Computed values

Formula; Space group; Method; Result
orthorhombic In₂Ga₆Al intermetallic; Cmmm; DFT (r2SCAN); "indium electric field gradient (Vzz) -1.40 ×10²¹ V/m²; asymmetry parameter η of the In EFG tensor 0.55; magnitude of the In quadrupole coupling constant 26.1 MHz; maximum indium nuclear quadrupole resonance (NQR) frequency 4.24 MHz; aluminum electric field gradient (Vzz) 1.04 ×10²¹ V/m²; asymmetry parameter η of the Al EFG tensor 0.27"
orthorhombic PbOs₂O₂Cl₆; Immm; r²SCAN+rVV10; "lead electric field gradient (Vzz) -12.2 ×10²¹ V/m²; asymmetry parameter η of the Pb EFG tensor 0.36; oxygen electric field gradient (Vzz) 3.12 ×10²¹ V/m²; asymmetry parameter η of the O EFG tensor 0.06; magnitude of the O quadrupole coupling constant 1.93 MHz; maximum oxygen nuclear quadrupole resonance (NQR) frequency 0.579 MHz"
monoclinic RbThS₂F; P2₁/m; r²SCAN+rVV10; "rubidium electric field gradient (Vzz) 1.50 ×10²¹ V/m²; asymmetry parameter η of the Rb EFG tensor 0.71; magnitude of the Rb quadrupole coupling constant 4.83 MHz; maximum rubidium nuclear quadrupole resonance (NQR) frequency 2.61 MHz; thorium electric field gradient (Vzz) 19.4 ×10²¹ V/m²; asymmetry parameter η of the Th EFG tensor 0.34"
orthorhombic Nb₁₄PdPt intermetallic; Cmmm; DFT (r2SCAN); "palladium electric field gradient (Vzz) 8.55 ×10²¹ V/m²; asymmetry parameter η of the Pd EFG tensor 0.56; magnitude of the Pd quadrupole coupling constant 136 MHz; maximum palladium nuclear quadrupole resonance (NQR) frequency 38.8 MHz"